Calculated properties

[LDA] TiAl [#187], 1/1 superlattice: electronic density of states near the Fermi level (within about 0.4 eV) = 1.075 states/eV per atom, largest single-site spin moment (m_max) = 0.000 μB